| Formula | Method | Remark | log10(k∞,max/s⁻¹) at 200 °C | log10(k∞,max/s⁻¹) at 300 °C | log10(k∞,max/s⁻¹) at 400 °C |
|---|---|---|---|---|---|
| gas-phase reaction [Be(OMe)2]2 → 2 Be(OMe)2 | a collision-limit estimate on CCSD(T)//PBE0-D3(BJ) | not checked against measurements | -4.5 | 0.1 | 3.2 |